First-principles data

As2 Co1 La1 in #65 / r2SCAN / magnetic moment per atom 0.00 μB per atom
Mg4SnSb in P4/mmm / r2SCAN / imaginary part of the dielectric constant due to interband transitions at 0.5 eV 22 / imaginary part of the dielectric constant due to interband transitions at 0.75 eV 4.7 / imaginary part of the dielectric constant due to interband transitions at 1 eV 1.3 / imaginary part of the dielectric constant due to interband transitions at 1.25 eV 1.4 / imaginary part of the dielectric constant due to interband transitions at 1.5 eV 1.5 / imaginary part of the dielectric constant due to interband transitions at 2 eV 3.0
WMoSn in I4/mmm / r2SCAN / ρλ along the worst axis 217 ×10⁻¹⁶ Ω m²
F5 K1 Te1 in #57 / r2SCAN / shortest Te–F bond length 1.90 Å / shortest K–F bond length 2.68 Å
Nb2OTe4Cl10 in P-1 / r2SCAN+rVV10 / per-atom electron population of the occupied Te(5p) states 3.6 / centre of gravity of the occupied Te 5p states with respect to the top of the valence band -2.13 eV / per-atom electron population of the occupied Cl(3p) states 5.4 / centre of gravity of the occupied Cl 3p states with respect to the top of the valence band -2.14 eV
Al1 As1 Ni4 Pd1 in #123 / r2SCAN / bulk elastic modulus 186 GPa
Ga1 Te4 V2 in #12 / r2SCAN+rVV10 / tellurium 5s band centre (filled states only, Fermi level at zero) -11.31 eV / per-atom electron population of the occupied Te(5p) states 4.4 / tellurium 5p band centre (filled states only, Fermi level at zero) -2.90 eV
La2MgPd3P4 in P-4m2 / r2SCAN / per-atom electron population of the occupied La(5d) states 2.1 / lanthanum 5d band centre (filled states only, Fermi level at zero) -3.42 eV / per-atom electron population of the occupied La(4f) states 0.2 / lanthanum 4f band centre (filled states only, Fermi level at zero) -2.08 eV / per-atom electron population of the occupied Pd(4d) states 9.2 / palladium 4d band centre (filled states only, Fermi level at zero) -4.02 eV
Ag1 Au1 Ca1 Mg1 in #216 / r2SCAN / real relative permittivity (n² − k²) at 633 nm -17 / optical dielectric constant (imaginary part, 633 nm) 5.5
NbPd2Pt in Pmmn / r2SCAN / formation energy from the elements -0.56 eV/atom
YZnAl in C2/m / r2SCAN / formation energy from the elements -0.52 eV/atom
Au9 Cu2 Pd1 in #123 / r2SCAN / imaginary part of the dielectric constant due to interband transitions at 3 eV 8.8 / imaginary part of the dielectric constant due to interband transitions at 5 eV 4.8
Ba4 In1 O8 Sb1 in #65 / r2SCAN / per-atom electron population of the occupied Ba(5p) states 5.9 / centre of gravity of the occupied Ba 5p states with respect to the top of the valence band -10.61 eV / per-atom electron population of the occupied In(5s) states 0.6 / centre of gravity of the occupied In 5s states with respect to the top of the valence band -4.94 eV / per-atom electron population of the occupied In(5p) states 0.7 / centre of gravity of the occupied In 5p states with respect to the top of the valence band -3.14 eV
C1 O5 Sm2 in #63 / r2SCAN / electron effective mass along the a axis 0.77 m0 / electron effective mass along b 0.82 m0 / m<sub>e</sub>*[001] 2.5 m0
Mo3 N2 in #166 / r2SCAN / CIELAB lightness 76 / a* (CIELAB colour) -1 / colour coordinate b* 2 / C* 3
La1 P1 Pd1 in #187 / r2SCAN / small-sphere absorption in water over the 400–700 nm range 13 μm²/μm³ / small-sphere absorption in water over the 700–1350 nm range 1.8 μm²/μm³